Compound  Symmetry  System  Functional  Remark  Highest zone-center phonon [cm⁻¹]
H6O2ICl  R3m, no. 160  -2% equibiaxial strain in (0001)  HSE06+D3  without LO-TO splitting  3100
SrIn2I4  C2/m, no. 12  -1.6% equibiaxial strain in (010)  rVV10  without LO-TO splitting  134
CuAgS4O10  P-1, no. 2  -  rVV10  without LO-TO splitting  1056
CaCu2SiS4  I-42m  -  LDA  without LO-TO splitting  525